SrCaSn₂O₆ [Fm3̄m] was studied in rigid-ion Morse (force field) (remark: doubtful: the cell and its end members may not have kept one structure), where its energy of mixing from CaSnO3 and SrSnO3 in the Pm-3m structure equals 2.544 meV/atom.